formula & symmetry & system & method & remark & result \\
\hline
zirconium oxide & P42/nmc & point defect Ir_Zr & r²SCAN & - & distance from the Ir atom to its nearest neighbour, O (charge +7) 1.82 Å; displacement of the Ir atom from the lattice site (charge +7) 0.05 Å; distance from the Ir atom to its nearest neighbour, O (charge +5) 1.86 Å; displacement of the Ir atom from the lattice site (charge +5) 0.16 Å; distance from the Ir atom to its nearest neighbour, O (charge -1) 2.03 Å; displacement of the Ir atom from the lattice site (charge -1) 0.42 Å \\
H/4H-SiC(0001) (one H on every first-layer Si) & - & reaction Si-H* + SiMe3(NMe2) → Si-NMe2* + SiHMe3 (SiMe3(NMe2) = (dimethylamino)trimethylsilane), surface cell area 0.98 nm², p = 10 Pa & transition-state theory on rev-vdW-DF2//r2SCAN+rVV10 & this method missed its lab check on sticking probabilities; on the hexagonally stacked one of this polytype's two terraces; with estimated vibrations & log10 of the rate constant of the reaction from the adsorbed state in s⁻¹ (250 °C) -23.0 \\
amorphous In-Ga-Zn oxide (In:Ga:Zn = 1:3:6) & - & Zn atom (bonded to 4 O at 1.93 to 2.07 Å), defect-free, quenched sample 4 & LAK on r2SCAN geometries & such values missed their lab check; a learned potential made the glass & quadrupole coupling C_Q of ⁶⁷Zn 16.2 MHz \\
gaseous BiI2 & - & name: bismuth diiodide & binary-encounter-Bethe (BEB) theory on Hartree-Fock orbitals with an ωB97M-V threshold & not checked against measurements & total electron-impact ionization cross section at 8 eV 0.0360 Å²; total electron-impact ionization cross section at 10 eV 0.484 Å²; total electron-impact ionization cross section at 12 eV 2.29 Å²; total electron-impact ionization cross section at 15 eV 5.67 Å²; total electron-impact ionization cross section at 20 eV 9.62 Å²; total electron-impact ionization cross section at 30 eV 13.7 Å² \\
β-gallia & C2/m & point defect Mg_Ga, Ga site with 6 O ligands, mean bond length 2.00 Å, net spin moment 2 μB when the charge is +1 and 1 μB when it is 0, metastable geometry at charge 0 & HSE & such values missed their lab check & effective phonon energy (charge +1, along the +1/0 configuration coordinate) 30 meV; relaxation energy (charge 0, from the geometry of charge +1) 1.12 eV; Huang Rhys factor (charge 0, from the geometry of charge +1) 26; effective phonon energy (charge 0, along the +1/0 configuration coordinate) 37 meV \\
SiCl2I on the Ni/Si-terminated (111) surface of NiSi & - & - & rev-vdW-DF2 & - & shortest bond from adsorbate Si to surface Ni 2.19 Å; shortest bond from adsorbate I to surface Si 2.69 Å; longest Cl-Si bond length within the adsorbate 2.09 Å; Si-I bond length within the adsorbate 2.75 Å \\
2H-molybdenum(IV) sulfide & - & point defect Ca_Mo & r2SCAN+rVV10 with HSE06 band edges & - & zero phonon line (hole capture at charge -2) 0.78 eV; relaxation energy (hole capture at charge -2) 0.04 eV; emission width at 300 K (hole capture at charge -2) 0.11 eV \\
Si & Fd-3m & cleavage through a sheet of Ge on Si sites in the (100) plane, 1.69 Ge per nm² or 1 per 4 primitive cells of the plane, neutral cell, cut between atomic planes 1.36 Å apart, with Ge on the relaxed surface after cleaving & r²SCAN & may be a surface state & depth of the highest filled level below the vacuum level (of the face with Ge) 5.17 eV \\